## CuIn0.5Sc0.5O2 (R-3m), random alloy
r2SCAN results
ΔHf: -1.95 eV/atom